DFT results

IrNi2Sb6 [P-31m]; r2SCAN meta-GGA; E$_{form}$ -0.2 eV/atom
LaYCu$_{4}$Si$_{4}$ [Cmmm]; rev-vdW-DF2 (remark: doubtful: it includes the strain energy of another functional's geometry); E$_{form}$ -0.6 eV/atom